{"formula": "Si(100)(2×1) with two F atoms per dimer (one on each Si)", "case": "etch step (*Si)2(*SiF)SiF + HF(g) → (*Si)2SiF2 + *SiHF (HF breaking the Si-Si dimer bond; biaxially strained by +2%), simulation box with 1.23 nm² in-plane area", "xc": "HSE06-D3(BJ)//r²SCAN+rVV10", "remark": "not checked against measurements", "initial-state adsorption energy Ead (negative for binding) [eV]": -0.22, "product energy minus the sum of the isolated reactant energies [eV]": -1.50}
{"formula": "otherwise Cl-terminated Si(001)-(2×1)", "case": "reaction C2H4(g) → C2H4* (addition to dangling bonds; one C atom bonds to each site) at the two atoms of one dimer (bare Ge and bare Ge), slab model with a 2.36 nm² lateral cell", "xc": "r²SCAN+rVV10", "remark": "not checked against measurements", "pre-reaction adsorption energy, negative when bound [eV]": -1.00, "reaction energy with the separated reactants as the zero of energy, to the product [eV]": -1.77}
{"formula": "α-cristobalite SiO2(101) with 4.9 single silanols per nm²", "case": "reaction O-MoCl4* + Si2H6 → O-MoHCl3* + SiH2(SiH3)Cl (ligand swap with a co-reactant; following O-H* + MoCl5 → O-MoCl4* + HCl; the grafted Mo is bonded to one O of the surface), 1.63 nm² cell", "xc": "HSE06-D3(BJ)//r²SCAN+rVV10 with a ωB97M-V cluster correction", "remark": "not checked against measurements", "pre-reaction adsorption energy, negative when bound [eV]": -0.39, "reaction energy ΔE, separated reactants → separated products [eV]": -0.12, "reaction energy excluding product desorption (separated reactants to adsorbed products) [eV]": -0.79, "product desorption energy [eV]": 0.67}
{"formula": "bare Ge(100) with asymmetric dimers in a p(2×2) arrangement", "case": "reaction SiMe3(NMe2) → SiMe3* + NMe2* (dissociative adsorption), slab model with a 1.28 nm² lateral cell", "xc": "HSE06-D3(BJ)//r²SCAN+rVV10", "remark": "not checked against measurements", "pre-reaction adsorption energy, negative when bound [eV]": -1.54, "reaction energy with the separated reactants as the zero of energy, to the product [eV]": -1.62}
{"formula": "fluorinated m-HfO2(-111), F areal density 18.3 × 10¹⁴ cm⁻²", "case": "etch step *HfF5 + HCl(g) → *HfF5-Cl + H (on 1 F) (HCl splitting its H-Cl bond), periodic surface cell, 1.31 nm² in area", "xc": "ωB97M-V//r²SCAN+rVV10", "remark": "not checked against measurements; the surface is metastable, as it has a lower form", "binding energy of the reactant on the surface before reaction (negative if bound) [eV]": -0.38}
{"formula": "β-Si3N4(0001) with 6.0 NH2 and 6.0 NH per nm²", "case": "reaction N-H* + SiH4 → N-SiH3* + H2 (first ligand exchange), 1.50 nm² cell", "xc": "r²SCAN+rVV10", "remark": "not checked against measurements", "pre-reaction adsorption energy, negative when bound [eV]": -0.23, "reaction energy ΔE, separated reactants → separated products [eV]": -0.58, "reaction energy excluding product desorption (separated reactants to adsorbed products) [eV]": -0.63, "product desorption energy [eV]": 0.06}
{"formula": "clean GaAs(001)-(2×4)β2", "case": "reaction H2S(g) → SH* + H* (dissociative adsorption; SH goes to the Ga atom and H to the As atom) at a threefold atom at the trench's edge and the dimer atom that it bears (bare Ga and bare As), slab model with a 2.55 nm² lateral cell", "xc": "r²SCAN+rVV10", "remark": "not checked against measurements", "pre-reaction adsorption energy, negative when bound [eV]": -0.78, "reaction energy with the separated reactants as the zero of energy, to the product [eV]": -1.08}
{"formula": "bilayer-stepped 4H-SiC(000-1), otherwise H-saturated", "case": "reaction SiH2(g) → SiH2* (addition to dangling bonds; the Si atom bridges the two sites) at two neighbouring atoms of a step's edge (bare Si and bare Si), slab model with a 2.62 nm² lateral cell", "xc": "rev-vdW-DF2//r²SCAN+rVV10", "remark": "not checked against measurements; a structure isn't fully relaxed; its electronic state is in doubt; one of the step's bonds has already formed", "pre-reaction adsorption energy, negative when bound [eV]": -2.53}